With rev-vdW-DF2, we obtain for the band of the Hf-O stretch of O bonded to Hf and two Zr (mixed with the skeletal bend at Zr bonded to seven O; one mode per cell) at the reacting site after the step HfCl4 → HfCl3* + Cl* on pristine m-ZrO₂(1̄11) surface (cell area 1.3 nm²) (remark: not checked against measurements; the product may have lower forms) an absolute IR intensity A per cell (E-field perpendicular to the surface) of 100 km/mol.

With transition-state theory on r2SCAN+rVV10, we obtain for the reaction N2H4(g) → N2H3* + H* (dissociative adsorption; N2H3 goes to the In atom and H to the N atom) at two bonded surface atoms (bare In and bare N) on clean InN(11-20) (1.40 nm² cell) (remark: this method missed its lab check on barriers; a higher saddle may lie on the way) a log10 k (s⁻¹) for barrier crossing from the adsorbed state, 400 °C of 4.7, a log10 k (s⁻¹) for barrier crossing from the adsorbed state, 550 °C of 6.4 and a log10 k (s⁻¹) for barrier crossing from the adsorbed state, 700 °C of 7.5.